Calculated properties

We ran r²SCAN+rVV10 on the reaction ZrCp(NMe2)3 → Zr(C5H5)(NMe2)2* + NMe2* (dissociative adsorption) on TiN(100) surface without adsorbates (slab model with a 1.16 nm² lateral cell) (remark: this method missed its lab check on barriers; a structure isn't fully relaxed; crowded by its periodic images; its electronic state is in doubt) and found that its forward reaction barrier from the adsorbed state is 0.81 eV, its transition-state energy relative to the separated reactants is -1.64 eV, its reverse activation energy is 1.22 eV and its effective energy barrier (largest climb from any state to any later state on the path) is 0.81 eV.

We ran ωB97M-V/C-PCM//B3LYP-D4 on Si-O bond breaking by OH⁻(aq) in SiO2 modeled as a SiF3-OSiH3 cluster (+1 explicit H2O, [etchant] = 1 M, associative route) (remark: this method missed its lab check; with so few waters the barrier may be far off) and found that its Gibbs energy of activation at 25 °C taken as the largest increase from the reactants or any preceding minimum is 84.7 kJ mol⁻¹ and its log10 of the pseudo-first-order Eyring rate constant per bond in s⁻¹ at 25 °C and 1 mol/L etchant is -2.0.

We ran RPBE//r²SCAN+rVV10 on the ligand transfer F* + AlCl(CH3)2 → CH3* + AlFCl(CH3), which hands CH3 to a top Ti atom (originally bonded to 4 O and 2 F) on fluorinated anatase TiO2 (101) slab with 10.3 F atoms per square nanometre (periodic surface cell, 1.16 nm² in area) (remark: r2SCAN+rVV10 missed its lab check on barriers; a higher saddle may lie on the way; the path was followed in a higher electronic state) and found that its transition-state energy relative to the separated reactants is 1.04 eV and its energy barrier of the back reaction from the adsorbed products is 0.30 eV.

We ran PBE0-D3(BJ) on r²SCAN+rVV10 geometries on the reaction Al-O + HBr → Al-Br + H-O of one molecule with one Al-O bond in amorphous Al2SiO5 (lowest found in a search over such bonds) (remark: barely checked against measurements; a learned potential made the glass; probably about 0.2 eV too low, to judge by coupled cluster on molecules; the search is unsure in glasses with a metal; the molecule may have easier ways to react) and found that its energy of the activated complex relative to the free gas and the bare glass is -0.23 eV.

When the second transition state in the aqueous cleavage of the Si-O bond of Si(OH)2-O in the ring Si(OH)2O(SiH2O)4 (a cluster model of SiO2) by two HF (3 further explicit waters, etchant at 1 mol/L, its parts already together, associative path; at this point: H transfer) is calculated with ωB97M-V/SMD//B3LYP-D4, the Si–O(leaving group) Wiberg bond index is 0.42, the intrinsic atomic orbital partial charge on the central silicon atom is 1.92 e and the IAO charge on the leaving O is -0.89 e.

When the SiF2–NH linkage (Si–N) in the cyclic silicon nitride cluster SiF2NH(SiH2NH)3 cleaved by HF together with H3O⁺ in aqueous solution (3 additional explicit water molecules, 1 M preassociated etchant, associative pathway) is calculated with ωB97M-V/SMD//B3LYP-D4 (remark: this method missed its lab check), the Gibbs free energy of the reactant complex relative to the separated reactants at 25 °C is 19.2 kJ mol⁻¹, the G_rel of the 1st TS (Si–F formation with 2-fold H transfer, 25 °C, separated reactants as reference) is 33.1 kJ mol⁻¹, the free-energy difference at 25 °C (first intermediate, an adduct, minus separated reactants) is -4.4 kJ mol⁻¹, the G_rel of intermediate 2 (adduct, 25 °C, reference: reactants at infinite separation) is -24.5 kJ mol⁻¹ and the Gibbs free energy of the product complex relative to the separated reactants at 25 °C is -80.5 kJ mol⁻¹.

We ran DFT-HSE06 on Cd on Si's site in zinc-blende SiGe (space group F-43m) (an ordered alloy, charge 0, spin 1, about C3v symmetry, nucleus: Si with 4 Ge at 2.36 to 2.41 Å, 2.36 Å from the atom with the most spin, mean of 3 alike) (remark: the ground state is unsure; probably depends on the cell's size) and found that its site spin magnetisation (Voronoi-cell integration) is 0.011 electrons, its Ns↑ − Ns↓ in the atom's PAW sphere is -0.001 electrons, its p-orbital spin population in the atom's PAW sphere is 0.001 electrons and its Nd↑ − Nd↓ in the atom's PAW sphere is 0.003 electrons.

When the etch step F2(g) → 2 F (each on 1 Ge) (F2 breaking its F-F bond) on bare Ge(111), with adatoms and rest atoms (2×2) (1.66 nm² cell) is calculated with r²SCAN+rVV10 (remark: not checked against measurements; no saddle was found), the activation energy relative to the start of the reaction path is 0.00 eV.

When SiCl4* scission to SiCl3* + Cl* on Si-terminated IrSi (011) (axis convention b < a < c) precovered by 19.1 Ir nm⁻² (slab area 1.57 × 10⁻¹⁴ cm² per cell) is calculated with RPBE//rev-vdW-DF2 (remark: the surface itself rearranges; the reactant is unbound in this method, so this means little), the activation energy from the adsorbed reactant is 0.55 eV.

When reacted Hf(NMe2)4 (split into C8H23HfN4 (on C) and H (on C)) on clean diamond C(100)(2×1), symmetric-dimer reconstruction (at a coverage of 0.99/nm²) is calculated with r²SCAN on r²SCAN+rVV10 geometries (remark: other products may be lower), the change in vacuum level on adsorption (after minus before) is -1.22 eV.

When an Al atom (bonded to 2 O at 1.74 to 1.78 Å and 1 C at 1.90 Å; 2.9 Å from the defect's centre; 0.4 Å into the amorphous Al2O3 from the interface at the C face (000-1) of 4H-SiC) at an O vacancy (charge +2; 1.8 Å into the amorphous Al2O3 from the interface at the C face (000-1) of 4H-SiC) in a stack of Al2O3/4H-SiC(0001) is calculated with r²SCAN ΔSCF on HSE06 geometries (remark: atoms' shifts narrowly missed their lab check; one small model of the interface; includes a wider rearrangement of the stack; atoms move off their sites; the frozen core made Al's shifts 12% off in test molecules), the core-level shift (CLS) of Al 2p from its mean binding energy inside the pristine (defect-free) amorphous Al2O3 is 0.14 eV.

When Hf at the Σ5 (001) twist GB in bcc Mo (solute on the Mo site 3.4 Å away from the interface plane, boundary area of 0.99 nm² per solute atom) is calculated with DFT-r2SCAN (remark: this method missed its lab check), the dopant or impurity segregation energy, bulk Mo substitutional site as zero (negative if trapped) is 0.13 eV.

We ran ωB97X-D3(BJ) on gaseous Pt(CH3CH(CH3)O)F5 (remark: a species has a lower, rearranged form) and found that its electric dipole magnitude is 8.44 D.

When Os (space group P6_3/mmc) (under uniaxial tension along [2-1-10], all other stress components relaxed) is calculated with DFT-r2SCAN, the [0001] lateral strain at a longitudinal tensile strain of 1% is -0.2 %, the [0001] lateral strain at a longitudinal tensile strain of 2.5% is -0.5 %, the [0001] lateral strain at a longitudinal tensile strain of 5% is -1.0 %, the [0001] lateral strain at a longitudinal tensile strain of 7.5% is -1.5 %, the [0001] lateral strain at a longitudinal tensile strain of 10% is -2.1 % and the [0001] lateral strain at a longitudinal tensile strain of 12.5% is -2.8 %.

When HCOOH* → HCO* + OH* on the Ir(211) surface with 1.6 (EtCp) nm⁻² preadsorbed (slab area 1.82 × 10⁻¹⁴ cm² per cell) is calculated with optB88-vdW//rev-vdW-DF2 (remark: the same calculation in rev-vdW-DF2 missed its lab check on clean surfaces' barriers), the activation energy from the adsorbed reactant is 0.55 eV and the reverse activation barrier from the separately adsorbed products is 1.39 eV.

We ran LAK on r²SCAN geometries on a Ga atom (bonded to 5 O; to 4 O without the defect; 2.87 Å from the defect) at an O vacancy holding two H (charge +2; as one H on metal and a hydroxyl; the missing O was bonded to 3 Ga; nearest metals Ga at 1.8 Å, Ga at 1.8 Å, Ga at 2.3 Å, Ga at 2.9 Å and Ga at 3.3 Å) in amorphous Ga2O3 (remark: such values missed their lab check; a learned potential made the glass) and found that its ⁷¹Ga QCC (C_Q) is 10.1 MHz.

We ran DFT-r2SCAN on a Zn atom (bonded to 5 O; to 4 O without the defect; 3.46 Å from the defect) at interstitial H (charge +1; as a hydroxyl; nearest metals Zn at 2.3 Å, Zn at 2.5 Å, Zn at 2.5 Å, Zn at 2.6 Å and Ga at 2.8 Å) in amorphous multicomponent oxide with In, Ga and Zn cations in a mole ratio of 2:1:3 (remark: such values missed their lab check; a learned potential made the glass; the sign means little, as η is near 1) and found that its electric quadrupole interaction constant C_Q(⁶⁷Zn) is -11.1 MHz and its EFG asymmetry parameter η is 0.91.

We ran binary-encounter-Bethe (BEB) theory on G0W0 levels//ωB97X-D3(BJ) on gaseous AlMe(nPr) (name: methyl(propyl)aluminium) (remark: not checked against measurements) and found that its peak position of the electron-impact ionization cross section is 65 eV.

We ran PBEsol at r²SCAN's lattice on H_i-V_In in CuAu-I ordered In0.5Ga0.5As (space group P-4m2) (In and Ga in alternate (001) planes (the real alloy is mostly random), charge -1, Cs symmetry, local vibrational mode: the 3rd highest of 3, a bend or wag of H across its bond to As) and found that its ω_harm (64-site cell, 1 k-point) is 501 1/cm.

We ran PBEsol ΔSCF on r²SCAN+rVV10 geometries on an F atom (bonded to C; one of 6 alike) of intact adsorbed hexafluoroacetylacetone (enol) on bare Si(100), with buckled dimers (p(2×2)) (coverage 0.85 per nm²) (remark: not checked against measurements) and found that its core-level F 1s binding-energy shift relative to F bonded to C in gaseous Hhfac, a mean over 6 such atoms is -1.45 eV.

We ran DFT-HSE06 on N_i-Ti_Si in 4H-SiC (space group P6_3mc) (4H polytype, charge +2, spin 1/2, on the quasi-cubic site of Si, about Cs symmetry, nucleus: C with 1 N at 1.26 Å, 2 Si at 1.90 Å and 1 Ti at 2.79 Å, 1.26 Å from the atom with the most spin) and found that its smallest-magnitude principal component of the carbon-13 HFC tensor is -2.28 MHz, its ¹³C hyperfine principal value A2 (intermediate in magnitude) is -42.0 MHz, its largest-magnitude principal value of the ¹³C hyperfine tensor is -51.9 MHz and its core contribution to A_iso(¹³C) is -12.9 MHz.

When a top Ga atom (originally bonded to 5 F) carrying 1 H (the surface has 1 F fewer) on fivefold-coordinated site on GaF3(01-12) (periodic surface cell, 2.01 nm² in area) is calculated with r²SCAN+rVV10 (remark: a state may be metastable), the Bader net atomic charge (NAC) of Ga is 1.98 e, the distance the Ga atom is displaced outwards is 0.00 angstrom, the shortest surface bond of the Ga atom is 1.86 angstrom and the number of bonds still linking the Ga atom to the surface is 4.

We ran DFT-r2SCAN on Bi_Ga in zinc-blende GaAs (space group F-43m) (lowest-energy configuration for each charge state) and found that its (2+/+) CTL above the VBM is 0.04 eV, its pressure coefficient of the (+2/+1) transition level relative to the valence band maximum is 3 meV/GPa and its pressure coefficient of EC − ε(+2/+1) is 107 meV/GPa.

When the reaction Sc(Me-amd)Cp2* → ScCp2* + Me-amd* on Al/Sc-terminated Al3Sc(111) precovered with 6.9 H per nm² (2.03 nm² cell, Me-amd: N,N'-dimethylacetamidinate) is calculated with RPBE//rev-vdW-DF2 (remark: the search may have missed a lower arrangement of the layer; any barrier to entering the layer is left out; only an estimate, as no saddle converged; further bonds break past the saddle), the transition-state energy relative to the gas-phase reactant is 2.25 eV.

When a C atom (bonded to 3 H and C; one of 2 alike) of intact adsorbed iPrOH on bare CoSi2(111), ending in a Si-Co-Si trilayer (coverage 0.91 per nm²) is calculated with r²SCAN ΔSCF on r²SCAN+rVV10 geometries (remark: not checked against measurements; the hole is probably overscreened in this small cell), the core-level C 1s binding-energy shift (relative to C bonded to 3 H and C in gaseous iPrOH, a mean over 2 such atoms, after adding the adsorbate-free surface's work function) is 0.12 eV and the final-state (screening) part of the C 1s shift (relative to C bonded to 3 H and C in gaseous iPrOH, a mean over 2 such atoms, after adding the adsorbate-free surface's work function) is -1.61 eV.

When an O atom (neighbours Ga at 1.91 Å (which has 4 O), Ga at 1.92 Å (5 O), In at 2.18 Å (6 O); 3.41 Å from the defect) at an O vacancy (charge +2; the missing O was bonded to 4 In; nearest metals In at 2.0 Å, In at 2.2 Å, In at 2.5 Å, Ga at 3.2 Å and In at 3.5 Å) in amorphous In-Ga mixed oxide with a molar In-to-Ga ratio of 1:2 (spectrum broadened by 1 eV, photon energies calibrated using the experimental ZnO peak) is calculated with r²SCAN with half a core hole (remark: not checked against measurements; a learned potential made the glass; includes a lasting rearrangement of the glass), the oxygen K-edge photoabsorption cross section at peak 1 of 2 is 1.40 Mb and the σ_abs at O K-edge peak 2 of 2 is 0.45 Mb.

When an O atom (of a hydroxyl; neighbours Zn at 1.90 Å (which has 4 O), In at 2.14 Å (5 O); H at 0.972 Å; 0.97 Å from the defect) at interstitial H (charge +1; as a hydroxyl; nearest metals Zn at 2.5 Å, In at 2.7 Å, Zn at 3.0 Å, Zn at 3.1 Å and Ga at 3.4 Å) in low-density amorphous structure of InGaZnO4 at 5.24 grams per cubic centimetre is calculated with r²SCAN ΔSCF (remark: a learned potential made the glass; includes a lasting rearrangement of the glass; without the cell's charged background, about 0.2 eV higher per unit of positive charge), the O 1s core-level shift (CLS) from the mean O binding energy in the pristine film is 0.96 eV.

We ran r²SCAN+rVV10//rev-vdW-DF2 on Ru(Me-amd)2(CO)2 adsorbed on Al-terminated RuAl(100) precovered with 1.9 Me-amd per nm² (1.61 nm² cell, Me-amd: N,N'-dimethylacetamidinate) (remark: the same calculation in rev-vdW-DF2 missed its lab check on clean surfaces) and found that its adsorption energy ΔE_ads (exothermic negative) is -2.01 eV and its coverage-induced change in adsorption energy from the clean surface (positive if weaker) is 0.22 eV.

When F_O in amorphous In-Ga-Zn-O (In:Ga:Zn = 10:1:1) (mean value over the sites) is calculated with DD-PBE0 (remark: a learned potential made the glass; not checked against measurements; the sites that gave a value needn't be typical; some of the neutral vacancies are shallow in r2SCAN, and may ionise in a larger cell), the Fermi level, counted upwards from the conduction band minimum, at which the ion takes two electrons and parts into a neutral O vacancy and a distant ion (charge +1) is 0.58 eV.

We ran DFT-PBEsol on the band of the O-H stretch of OH bonded to Hf (the 2nd highest in wavenumber of 3 such; one mode per cell) at the reacting site before the step Hf-O-H* + AlMe3 → Hf-O-AlMe2* + CH4 (earlier: HfCl4 binds at O-H and loses Cl as HCl, then H2O replaces the grafted group's Cl with OH, releasing HCl (three times)) on α-cristobalite SiO2(101) with a single-silanol density of 4.9 nm⁻² (computational cell 1.6 nm² in area) (remark: such values missed their lab check in r2SCAN+rVV10) and found that its harmonic normal-mode frequency is 3752 1/cm.

When the gas-phase dissociation NbCl5(NCMe) → NbCl4(NCMe) + Cl (NCMe: acetonitrile) is calculated with PBE0-D3(BJ)//ωB97X-D3(BJ) (remark: not checked against measurements), the bond dissociation energy at 0 K is 2.84 eV.

When tin-doped P6₃mc InN with 2.78% substitution on the indium sublattice (8.9×10²⁰ dopant atoms/cm³) (neutral dopants in a periodic supercell, undoped r2SCAN lattice parameters, without SOC) is calculated with HSE06 on r²SCAN geometries (remark: not checked against measurements), the doped-to-undoped band velocity ratio at the Fermi surface, corrected for supercell band folding is 1.01, the band-unfolding weight on the Fermi surface is 98 %, the proportion of the band's wavefunction weight on Sn sites at E = EF is 1.6 % and the site-projected band weight at the Fermi surface (replaced atom, before doping) is 1.1 %.